Hf2TaMoC4 (R-3m), (01-18) slab | the study of adsorption in HSE06 (starting from r²SCAN's structures) | adsorption energy of H by HSE06: -0.31 eV | adsorption energy of N by HSE06: -0.43 eV | adsorption energy of H less that of N by HSE06: 0.12 eV
Zr3Ga (Pmma), (001) slab | the study of adsorption in HSE06 (starting from r²SCAN's structures) | adsorption energy of H by HSE06: -0.45 eV
ZnAl2SiAs4 (P2221), (210) slab | the study of adsorption in HSE06 (starting from r²SCAN's structures) | adsorption energy of H by HSE06: -0.25 eV
GaN (Pm-3n), (110) surface, slab: large | the study of adsorption in HSE06 (starting from r²SCAN's structures) | adsorption energy of H by HSE06: -0.65 eV